DFT results

Q: What does r²SCAN+rVV10 give for the (100) facet of Al2MnWO8 (aluminum manganese tungsten oxide) (space group Cmmm) (9.3-Å-thick slab) (remark: doubtful: the cell isn't fully relaxed)?
A: The net moment is 0.2 μB/atom.

Q: What does HSE06 give for MnFe3Co intermetallic (space group Cm)?
A: The net moment is 2.7 μB/atom.

Task: estimate the HISS result for the (100) facet of Fe4ZnGa intermetallic (space group C2/m) (10.5-Å-thick slab).
Answer: net moment 1.9 μB/atom

Task: estimate the HSE06 result for Rb2RhCo2S4 (rubidium rhodium cobalt sulfide) (space group Fmmm).
Answer: net moment 0.3 μB/atom

Q: What does HSE06 give for Co3Pt4Ni intermetallic (space group I4/mmm) (remark: doubtful: the run may have ended in a false, metastable or unconverged electronic or spin state)?
A: The net moment is 1.1 μB/atom.

Task: estimate the PBEsol+SOC result for a film, in (001) orientation, of Ru2Co3 intermetallic (~13 Å slab cut parallel to {110} of the cubic parent structure, with Ir occupying the outermost Ru sites).
Answer: net moment 0.9 μB/atom

Task: estimate the PBEsol result for Al8NiCoPt2Ru4 (space group I4/mmm).
Answer: net moment 0.0 μB/atom

Task: estimate the TPSS result for FeCd4OTe2Se2 (space group C2).
Answer: net moment 0.4 μB/atom

Q: What does r2SCAN give for Fe5B2 (iron boride) (space group Cmmm)?
A: The net moment is 1.7 μB/atom.

Q: What does PBEsol give for LiPrGe (lithium praseodymium germanide) (space group P-62m)?
A: The net moment is 0.7 μB/atom.

Task: estimate the r2SCAN result for the (001) facet of Mn3P (manganese phosphide) (space group Cmcm) (6.9-Å-thick slab) (remark: not the ground state).
Answer: net moment 2.7 μB/atom

Task: estimate the WC result for the (110) facet of VWSn intermetallic (space group I4/mmm) (6.7-Å-thick slab) (remark: doubtful).
Answer: net moment 0.3 μB/atom

Task: estimate the HSE06 result for RuCoCu4Au3 intermetallic (space group Imm2).
Answer: net moment 0.5 μB/atom

Q: What does r2SCAN give for the (10-10) surface of Mn3Rh2Pt (space group P-3m1) (11.1 Å film)?
A: The net moment is 2.4 μB/atom.

Q: What does r2SCAN give for the (10-10) facet of Mn3Sn intermetallic (space group P6_3/mmc) (4.6-Å-thick slab)?
A: The net moment is 2.9 μB/atom.

Q: What does AM05 give for the (11-20) surface of Co2NiAl4 (space group R3m) (5.4 Å film)?
A: The net moment is 0.3 μB/atom.

Q: What does HSE12s give for the (110) facet of Fe2CoPd3 intermetallic (space group P4/mmm) (3.7-Å-thick slab)?
A: The net moment is 1.7 μB/atom.

Task: estimate the PBEsol result for the (0001) facet of Fe2Ir3 intermetallic (space group R-3m) (10.6-Å-thick slab).
Answer: net moment 0.9 μB/atom

Task: estimate the HISS result for the (100) facet of Rb2NiBr5 (rubidium nickel bromide) (space group I4mm) (18.6-Å-thick slab).
Answer: net moment 0.1 μB/atom

Task: estimate the PBEsol result for a film, in (100) orientation, of Co2Ge (cobalt germanide) (≈7-Å-thick layer).
Answer: net moment 0.6 μB/atom

Task: estimate the PBEsol result for the (001) facet of Co2Cu5 intermetallic (space group C2/m) (7.6-Å-thick slab).
Answer: net moment 0.5 μB/atom

Task: estimate the PBEsol result for MnSn (space group P6/mmm).
Answer: net moment 1.1 μB/atom

Task: estimate the r2SCAN result for the (100) facet of FeIrPt6 intermetallic (space group I4/mmm) (5.8-Å-thick slab).
Answer: net moment 0.6 μB/atom

Task: estimate the PBEsol result for the (100) facet of inverse trirutile V2WO6 (9.3-Å-thick slab).
Answer: net moment 0.3 μB/atom

Q: What does PBEsol give for a (100) film of TaWO4 (about 8 Å thick ({001} on the underlying tetragonal axes), with Ru for the outermost Ta)?
A: The net moment is 0.0 μB/atom.

Q: What does MGGAC give for the (110) facet of PdCrO4 (palladium chromium oxide) (space group I4_1md) (4.5-Å-thick slab)?
A: The net moment is 0.0 μB/atom.

Q: What does mBEEF give for YbGd2In3 intermetallic (space group P-3m1) (remark: 4f moments left out)?
A: The net moment is 2.5 μB/atom.

Task: estimate the PBEsol result for a film, in (001) orientation, of CoNi intermetallic (~8 Å thick ({10-11} of the parent hexagonal lattice), outermost Co replaced by Mn).
Answer: net moment 1.5 μB/atom

Q: What does LDA give for a 2D sheet of Li2OsCl6 (lithium osmium chloride) (space group R-3) (1 layer thick)?
A: The net moment is 0.2 μB/atom.

Q: What does PBEsol give for Mn3PtNi4 (space group Cmmm)?
A: The net moment is 1.5 μB/atom.

Q: What does PBEsol give for the (010) surface of PbFe2HfO6 (space group Pmn21) (11.1 Å film) (remark: not the ground state)?
A: The net moment is 0.7 μB/atom.

Task: estimate the r2SCAN result for scheelite-type PrAsO4.
Answer: net moment 0.3 μB/atom